{"formula": "HgZn2Se3", "sg": "Cc", "case": "temperature: 300, mass of: Hg, mass: 65.4", "xc": "Boltzmann equation in the hybrid HSE06, with Hg's mass set to 65.4", "mean lattice thermal conductivity at 300 K by the Boltzmann equation in HSE06, with one element's mass changed [W/(m K)]": 4.63, "lattice thermal conductivity in its best direction at 300 K by the Boltzmann equation in HSE06, with one element's mass changed [W/(m K)]": 4.86, "lattice thermal conductivity in its worst direction at 300 K by the Boltzmann equation in HSE06, with one element's mass changed [W/(m K)]": 4.38, "ratio of the best direction's lattice thermal conductivity to the worst's at 300 K by the Boltzmann equation in HSE06, with one element's mass changed": 1.11, "mean lattice thermal conductivity with one isotope of each element at 300 K by the Boltzmann equation in HSE06, with one element's mass changed [W/(m K)]": 4.69, "mean width of the phonons, as a share of their frequency, at 300 K by the Boltzmann equation in HSE06, with one element's mass changed [%]": 2.00}
{"formula": "SrZn4Ge2", "sg": "Cmmm, no. 65", "xc": "r2SCAN, with independent particles", "film's extinction coefficient k at 193 nm": 2.06, "film's refractive index n at 193 nm": 0.50}
{"formula": "BaAgP", "sg": "P6_3/mmc, no. 194", "xc": "perturbation theory (r2SCAN)", "electronic permittivity, as AMSET was given it": 10.8}
{"formula": "K2Mg5In3", "sg": "I4/mmm, no. 139", "xc": "r2SCAN", "product of λ and the phonons' mean square energy in r2SCAN, with any correction for spin-orbit coupling [meV²]": 63, "logarithmic mean energy of the phonons that couple in r2SCAN, with any correction for spin-orbit coupling [meV]": 10.3, "depairing current density without defects [MA/cm²]": 0.00}
{"formula": "Ga2GeTe", "sg": "I-42d, no. 122", "case": "(1 0 1)-oriented surface", "xc": "r2SCAN+rVV10", "remark": "may be polar", "surface energy [J/m2]": 0.84}
{"formula": "CdGa4P4S", "sg": "R3m", "case": "(11-26) surface", "xc": "r2SCAN+rVV10", "surface energy [J/m2]": 1.06}
{"formula": "Cu2SnTe3", "sg": "Imm2, no. 44", "xc": "r2SCAN", "transmittance of daylight through a film 200 nm thick [%]": 0.00, "plasmonic quality −ε1/ε2 at 555 nm": 0.00, "reflectance at 555 nm [%]": 34, "contrast of the reflectance between polarisations at 555 nm [points]": 9}
{"formula": "Mg30FeVO32", "sg": "P4/mmm, no. 123", "xc": "r2SCAN+U", "remark": "without scattering by spins", "lattice thermal conductivity along a at 300 K by the Boltzmann equation in r2SCAN+U [W/(m K)]": 28.13, "lattice thermal conductivity along b at 300 K by the Boltzmann equation in r2SCAN+U [W/(m K)]": 28.13, "lattice thermal conductivity along c at 300 K by the Boltzmann equation in r2SCAN+U [W/(m K)]": 28.01, "lattice thermal conductivity in its best direction at 300 K by the Boltzmann equation in r2SCAN+U [W/(m K)]": 28.13, "mean lattice thermal conductivity with one isotope of each element at 300 K by the Boltzmann equation in r2SCAN+U [W/(m K)]": 29.12}